According to PBEsol on HSE06 geometries, Ni at the Zr position (Ni(Zr)) in monoclinic ZrO2 (charge -1, spin 1/2, about C1 symmetry) has a total spin population on the Ni atoms of 0.77 electrons, a total spin population on the O atoms of 0.21 electrons and a total spin population on the Zr atoms of 0.02 electrons.